Calculated properties

CaTiB4C4 (P4/m), -2% biaxial strain in the (001) plane / LAK / density of states within about 0.2 eV of the Fermi level 0.129 states/eV per atom
SnGeBi4Te8, 2D sheet, under an in-plane biaxial strain of +2.4% / r2SCAN meta-GGA / electron effective mass 0.11 m_e
MoWTaP3 (No. 156) / revTPSS / formation energy -0.68 eV/atom
HfCoLa2O6 (No. 225), at the lattice parameters of La2CoTiO6 / DFT (PBEsol) / density of states within about 0.2 eV of the Fermi level 0.287 states/eV per atom / spin polarisation near the Fermi level 83.52 % / largest spin moment on one atom 0.831 μB